Calculated properties

1. SnO [Pmn2_1, no. 31], two-dimensional structure, 2-layer slab: PBE+D3(BJ) ionization potential (IP) 5.13 eV [experiment: SnO (P4/nmm): ionisation energy = 4.65 eV (film, p-type, measured in air, photoelectron spectroscopy in air)]